[r²SCAN] Ir2PdAl3 (space group P4/mmm): computed bandgap = 0.00 eV
[HSE06] Cs2I2S5O (space group Cm): computed bandgap = 2.37 eV